When Sr7Ca2Al3O12F3 (P1, triclinic) is calculated with r2SCAN shifted to the HSE06 gap, the direct absorption onset at α = 1 μm⁻¹ is 6.48 eV, the calculated onset energy in excess of the band gap E_g is 0.46 eV, the direct absorption onset at α = 10 μm⁻¹ is 7.18 eV, the linear absorption coefficient (direct transitions, 589 nm) is 0.00 per μm and the ideal solar conversion efficiency of a 0.5 micron thick PV cell without phonon-assisted absorption is 0.0 %.
We ran r2SCAN meta-GGA on NiIr2Te4 (Fd-3m, cubic) and found that its real part of the dielectric function at 633 nm is 8.4 and its dielectric loss factor ε″ at 633 nm wavelength is 15.
We ran r2SCAN+rVV10 on C12H28Cl2CuN4O10 (P-1, triclinic) and found that its shortest H–O distance is 0.97 Å, its shortest N–H distance is 1.02 Å, its shortest H–C distance is 1.09 Å, its shortest O–Cl distance is 1.45 Å and its shortest N–Cu distance is 2.02 Å.
We ran r2SCAN meta-GGA on PaTcSiH2 (Cmcm) and found that its average net Bader charge per Pa atom is 1.76 e, its average net Bader charge per Tc atom is -0.08 e, its average net Bader charge per Si atom is -0.63 e and its average net Bader charge per H atom is -0.53 e.
When CaPd4AuSn2 (R-3m, rhombohedral) is calculated with r2SCAN meta-GGA, the position of the reflectivity dip is 480 nm and the dip reflectance is 38 %.
When MgCo4B4 (Cmme, orthorhombic) is calculated with r2SCAN meta-GGA, the density of electronic states at ε_F is 0.34 per eV per atom.
When Ce5PaN6 (C2/m, monoclinic) is calculated with r2SCAN meta-GGA, the shortest Pa–N distance is 2.38 Å and the shortest Ce–N distance is 2.54 Å.
When Ba2Al6O11 (Pnnm, orthorhombic) is calculated with r2SCAN with spin–orbit coupling, the spin-orbit-induced spin splitting in the valence band is 0.00 meV, the spin-splitting parameter α of the valence band is 0.00 eV Å, the conduction band spin-splitting energy is 0.00 meV and the conduction-band spin-splitting constant α is 0.00 eV Å.